the reaction SiH2I2* → SiH2I* + I* on Ru/Si-terminated CsCl-type RuSi(110) precovered with 6.2 CO per nm², 0.97 nm² cell | RPBE//rev-vdW-DF2 (remark: not checked against measurements; it may split as it lands) | reaction energy relative to isolated adsorbed species, without coadsorbate interactions: -0.90 eV